Calculated properties

Within r²SCAN+rVV10//rev-vdW-DF2, the BNB adsorbate on Ru(10-15) (remark: the same calculation in rev-vdW-DF2 missed its lab check) is found to have a formation energy referenced to gas-phase BH3, NH3 and H2 of -4.14 eV.